Calculated properties

* reaction Rh(EtCp)(cod)* → Rh(cyclo[C(CHCH3)CHCHCHCH])(cod)* + H* on Rh(211) precovered with 7.9 O per nm², 1.78 nm² cell, cod: 1,5-cyclooctadiene: optB88-vdW//rev-vdW-DF2 (remark: the same calculation in rev-vdW-DF2 missed its lab check on clean surfaces' barriers; the barrier may be too high, as the path starts above the reactants' lowest state; the surface itself rearranges; the layer rearranges into a higher form than its reference, and a lower one may exist; it binds differently on the clean surface) change in transition-state energy from the clean surface, with both energies relative to the gas 2.27 eV
* Si2Cl6 adsorbed on Si-terminated PtSi(011) (axes b < a < c) precovered with 3.8 CH3 per nm², 1.58 nm² cell: rev-vdW-DF2 (remark: this method missed its lab check on clean surfaces) binding energy to the surface (negative if bound) -0.58 eV, adsorption energy penalty vs. the clean surface (positive = weaker binding) -0.08 eV
* TiAl3 [I4/mmm], interstitial Br, most stable site, Br takes a site of Al and pushes that atom out, Br next to 6 Al and 3 Ti, host Al displaced off the lattice sites, Br taken from Br2 gas: r²SCAN (remark: not checked against measurements) heat of solution without zero-point correction 4.65 eV, dissolution energy including zero-point vibrational energy 4.67 eV
* Si₃N₄ on polar-face Al₀.₂₅Ga₀.₇₅N, N vacancy (charge -1; 0.8 Å into the Al0.25Ga0.75N from the interface at the N face (000-1) of Al0.25Ga0.75N; nearest its centre are Si at 1.6 Å, Ga at 1.8 Å and Ga at 1.8 Å) in a stack: PBEsol on HSE06 geometries (remark: atoms' shifts narrowly missed their lab check; one small model of the interface) defect-induced initial-state N 1s core-level shift for one atom 3.0 Å from the defect center -0.25 eV, defect-induced initial-state N 1s core-level shift for one atom 3.1 Å from the defect center -0.64 eV, defect-induced initial-state Ga 2p core-level shift for one atom 3.1 Å from the defect center -0.44 eV, initial-state ΔBE(N 1s) due to the defect (single atom, 3rd highest ΔBE of 3 site types 3.2 Å from defect center) -0.56 eV, defect-induced chemical shift of the nitrogen 1s binding energy (initial state, one atom, 2nd highest value among 3 environments at 3.2 Å from the defect centre) -0.48 eV, defect-induced N 1s core-level binding energy shift (initial-state approximation, single atom at 3.2 Å from the defect centre, highest-valued of 3 groups there) -0.42 eV
* gas-phase ligand-exchange reaction Ti(CH₃)Br₃ + Al(CH₃)₃ → Ti(CH₃)₂Br₂ + Al(CH₃)₂Br: r²SCAN-D4//ωB97X-D3(BJ) (remark: not checked against measurements) ΔH_rxn at 298 K 9.0 kJ/mol
* HCl attack on an Al(OH)F(H₂O)-OAl(OH)₂(H₂O) cluster representing Al₂O₃ with Al–O bond rupture in aqueous medium, 3 further explicit waters, etchant at 1 mol/L, its parts already together, a path on which the metal first binds the new group: ωB97M-V/C-PCM//B3LYP-D4 (remark: this method missed its lab check; includes the metal's uptake of water; the metal may hold too few waters; forms with a further bridge, which can be much lower, were left out) ΔG(isolated reactants → transition state 2) for cleavage of the Al–O bond at 25 °C -24.0 kJ/mol
* a-InGaZnO (In:Ga:Zn = 1:4:1), Ga atom (bonded to 4 O; 3.38 Å from the defect) at an O vacancy with one H 2.5 Å away (charge +1; as H on metal; the missing O was bonded to 3 Ga; the metals nearest to the vacant site are Ga at 1.8 Å, Ga at 2.2 Å, Ga at 2.3 Å, Zn at 2.8 Å and Ga at 3.1 Å): LAK on r²SCAN geometries (remark: such values missed their lab check; a learned potential made the glass) ⁷¹Ga NMR quadrupolar coupling parameter C_Q -13.5 MHz
* amorphous In-Ga-Zn oxide (In:Ga:Zn = 1:1:4), O atom (bonded to 1 In, 1 Ga and 1 Zn; 3.13 Å from the defect) at an O vacancy (charge 0; the missing O was bonded to 1 In, 1 Ga and 2 Zn; nearest metals Ga at 1.6 Å, Zn at 1.7 Å, In at 2.1 Å, Zn at 2.6 Å and Ga at 3.3 Å): HSE06 on r²SCAN geometries (remark: such values missed their lab check; a learned potential made the glass) C_Q(¹⁷O) 4.07 MHz